Mg2Ga2Al3 (space group C2/m), (100) surface, 14.2 Å film / vdW-DF-cx / DOS within ~0.2 eV of E$_{F}$: 0.360 states/eV per atom
CoPd$_{2}$(0 0 1) surface (space group #71), 16.2 Å thick layer / PBEsol+SOC / DOS within ~0.2 eV of E$_{F}$: 1.098 states/eV per atom / largest local magnetic moment (spin contribution): 2.058 μB / highest atom-resolved orbital moment m$_{L}$ in absolute value: 0.091 μB
Sr2In2Al (space group C2/m), (100) surface, 10.4 Å film / r2SCAN / DOS within ~0.2 eV of E$_{F}$: 0.811 states/eV per atom
BaSbAs(11$\bar{2}$0) surface (space group #156), 14.4 Å thick layer / PBEsol / DOS within ~0.2 eV of E$_{F}$: 0.450 states/eV per atom
Nb4SiBi2 (space group I4/mcm), (100) surface, 10.5 Å film / PBEsol / DOS within ~0.2 eV of E$_{F}$: 0.768 states/eV per atom
Ta$_{3}$Ni$_{4}$ (space group #139) / r2SCAN / DOS within ~0.2 eV of E$_{F}$: 0.462 states/eV per atom
Ba$_{2}$NiP (space group #160) / rev-vdW-DF2 / DOS within ~0.2 eV of E$_{F}$: 0.658 states/eV per atom / Fermi-surface average of v$_{F}$: 3.546 10⁵ m/s
CoPt5 (space group P-62m), (10-10) surface, 8.2 Å film / HISS / DOS within ~0.2 eV of E$_{F}$: 0.345 states/eV per atom / spin polarization near the Fermi level: -39.90 % / largest local magnetic moment (spin contribution): 2.629 μB
Ge3Te4 (space group R-3m), sheet, 1 layer / LDA (VWN) (remark: doubtful) / DOS within ~0.2 eV of E$_{F}$: 0.616 states/eV per atom
Ti$_{2}$PSe$_{2}$ (space group #166) / HSE06+D3(BJ) / DOS within ~0.2 eV of E$_{F}$: 0.329 states/eV per atom
LaIr$_{2}$Al$_{2}$(1 0 0) surface (space group #129), 8.5 Å thick layer / MS-B86bl / DOS within ~0.2 eV of E$_{F}$: 0.589 states/eV per atom
RhPd$_{2}$In$_{6}$(11$\bar{2}$0) surface (space group #164), 8.9 Å thick layer / PBEsol (remark: doubtful) / DOS within ~0.2 eV of E$_{F}$: 0.491 states/eV per atom
MoNiB$_{2}$(0 1 0) surface (space group #11), 4.5 Å thick layer / r²SCAN+rVV10 / DOS within ~0.2 eV of E$_{F}$: 0.640 states/eV per atom
MgAg$_{2}$Cu(1 1 0) surface (space group #225), 4.4 Å thick layer / rev-vdW-DF2 (remark: doubtful) / DOS within ~0.2 eV of E$_{F}$: 0.417 states/eV per atom
NbPd$_{3}$Zn$_{2}$(1 1 0) surface (space group #123), 6.0 Å thick layer / r²SCAN+rVV10 / DOS within ~0.2 eV of E$_{F}$: 0.536 states/eV per atom
Y$_{2}$C (yttrium hypocarbide), (10$\bar{1}$1) thin film, around 9 angstroms thick, outermost yttrium swapped out for lutetium / PBEsol / DOS within ~0.2 eV of E$_{F}$: 1.011 states/eV per atom